DFT results

## hexagonal Re [P6₃/mmc], F bound to a monovacancy, vacancies in thermal equilibrium, HF and H₂ partial pressures of 1 bar each, neglecting compound formation
PBEsol on rescaled r2SCAN geometries results
remark: not checked against measurements
log10 of the solubility in F atoms per host atom (100 °C): -67.6
log10 of the solubility in F atoms per host atom (400 °C): -39.4
log10 of the solubility in F atoms per host atom (800 °C): -26.3